Calculated properties

compound  system  theory  remark  quadrupole coupling C_Q of ¹⁷O [MHz]  field-gradient asymmetry η
amorphous In-Zn oxide (In:Zn = 1:5)  O atom (bonded to 4 Zn at 1.90 to 2.06 Å), defect-free, quenched sample 6  r²SCAN  such values missed their lab check; a learned potential made the glass  -2.63  0.83
a-InGaZnO (In:Ga:Zn = 5:1:3)  O atom (bonded to 1 In, 2 Ga and 1 Zn; 3.33 Å from the defect) at interstitial H (charge -1; as H on metal; nearest metals Zn at 1.7 Å, Zn at 1.9 Å, In at 2.3 Å, Ga at 2.4 Å and Zn at 3.1 Å)  r²SCAN  such values missed their lab check; a learned potential made the glass; usually not the lowest form at this charge  -3.30  0.65